Simulation summary

the RPA on formation and cohesion (on PBEsol's orbitals) gives MgOs₂Si₂ (I4/mmm, No. 139) a cohesive energy by the RPA of 5.46 eV per atom and a formation energy by the RPA of -0.22 eV per atom.
r2SCAN meta-GGA gives CoFeSeS3 (Pm) a largest atomic moment of 1.12 μB, a magnetisation of 0.13 T, a size of the spin polarisation at Fermi level of 100 % and a lead of parallel spins over the best other order of 20 meV per magnetic atom.
r2SCAN+rVV10 gives FeKMnP₂ (P4₂/mmc, No. 131) a net magnetic moment of 0.00 μB/atom.
r2SCAN meta-GGA gives AuEuSi (Imm2, No. 44) a net magnetic moment of 2.36 μB/atom.
r2SCAN meta-GGA gives perovskite LaO₃Rh an electronic permittivity by r2SCAN of 9.74.
r2SCAN+rVV10 predicts that Co₂Na₂Ni₅O₁₄ (P-3, No. 147) has a net magnetic moment of 0.00 μB/atom.
DFT (PBE) predicts that LiLaAg2Sb2 (P-3m1) has a density of 7.04 g/cm³, an energy above competing phases of -6 meV/atom, a cohesive energy of 3.35 eV/atom and a states at Fermi level of 0.03 per eV per atom.
PBE+U linear response gives LiVOF (P4/mmm) (transition: Néel) a Curie-Weiss temperature by linear response of -690 K, a magnon bandwidth by linear response of 74 meV and a magnon speed by linear response of 22.3 km/s.
r2SCAN meta-GGA predicts that H₃InO₃ (R3c, No. 161) has a volume of 9.3 Å³/atom.
G0W0 with the Bethe-Salpeter equation (from r2SCAN) gives Li2H2SeS (Pma2) a calculated optical gap by G0W0 and the Bethe-Salpeter equation of 4.92 eV, an energy of the lowest direct exciton by G0W0 and the Bethe-Salpeter equation of 4.92 eV and a calculated binding energy of the exciton that the optical gap counts of 0.69 eV.
DFT (PBE) gives Cr₅Ir₂Si (Pmm2, No. 25) a shear modulus of 123 GPa and a Young's modulus of 319 GPa.
r2SCAN meta-GGA gives IrSiZr (Pnma, No. 62) a shear modulus of 120 GPa and a Young's modulus of 303 GPa.
r2SCAN+U+rVV10 predicts that La2MnInO6 (P21/c) has a formation energy of -2.95 eV/atom.
r2SCAN meta-GGA predicts that FeInS₃ (Cmcm, No. 63) has a formation energy of -0.58 eV/atom.
HSE06 hybrid DFT predicts that H₃In₂Rb₂ (C2/m, No. 12) has a calculated least direct gap of 0.98 eV.
r2SCAN+rVV10 gives CoO₅PV (C2/c, No. 15) a net magnetic moment of 0.12 μB/atom.
r2SCAN+rVV10 predicts that Cu₂O₄PdTl (I4/mmm, No. 139) has a net magnetic moment of 0.00 μB/atom.
r2SCAN meta-GGA gives Nb₂OsSb₇ (I4/mmm, No. 139) a formation energy of -0.07 eV/atom.
r2SCAN meta-GGA predicts that CIr₃Li₄Sn (P3m1, No. 156) has a density of 9.65 g/cm³, a cohesive energy of 4.46 eV/atom and a states at Fermi level of 0.33 per eV per atom.
DFT (PBE) gives Mg₆Tb (R-3m, No. 166) a density of 3.01 g/cm³, an energy above competing phases of 17 meV/atom and a states at Fermi level of 0.47 per eV per atom.
r2SCANh predicts that CaSiN2 (Ima2) has a calculated least direct gap of 3.38 eV, a density of 3.24 g/cm³ and an energy above competing phases of 109 meV/atom. Measurements on CaSiN2 (orthorhombic, Pbca) find an optical gap of 4.16 eV (approximate value, diffuse reflection spectrum).
r2SCAN+rVV10 predicts that Cr₂O₄PbRb₃ (P1, No. 1) has a calculated band gap of 0.00 eV.
GW (G₀W₀@r2SCAN) predicts that Be₃C₃MgSi (P2₁/m, No. 11) (start: r²SCAN) has a calculated band gap of 2.73 eV.
r2SCAN with spin-orbit coupling gives BiGaO₃ (R3c, No. 161) a spin splitting at the valence edge in r2SCAN of 23 meV, a spin splitting at the conduction edge in r2SCAN of 90 meV, a Rashba coefficient of the conduction edge in r2SCAN of 0.63 eV Å, a share of the conduction edge's spins on one axis in r2SCAN of 70 % and an overall share of the conduction edge's spins on one axis in r2SCAN of 67 %.
DFT (PBE) predicts that HfPdSi (Pnma, No. 62) has a density of 10.63 g/cm³, an energy above competing phases of -85 meV/atom, a cohesive energy of 5.84 eV/atom and a states at Fermi level of 0.07 per eV per atom.
r2SCAN meta-GGA predicts that Sr2HfSiO6 (Fm-3m) has a density of 6.85 g/cm³, an energy above competing phases of 80 meV/atom and a cohesive energy of 6.55 eV/atom.
r2SCAN+U+rVV10 gives CuF₁₄Na₂V₂ (C2, No. 5) a density of 3.32 g/cm³ and an energy above competing phases of 24 meV/atom.
r2SCAN+rVV10 predicts that AcSTe₂ (Cmcm, No. 63) has a net magnetic moment of 0.00 μB/atom.
r2SCAN meta-GGA gives ClNTh (P4/nmm, No. 129) a shear modulus of 44.8 GPa and a Young's modulus of 115 GPa.
HSE06 hybrid DFT predicts that F₃KOV (Cmc2₁, No. 36) has a calculated band gap of 4.26 eV.
DFT (PBE) gives Ti5ZnSb3 (P63/mcm) a volume of 17.9 Å³/atom.
HSE06+D3 gives LiMnP (P4₂/mmc, No. 131) a calculated band gap of 1.82 eV.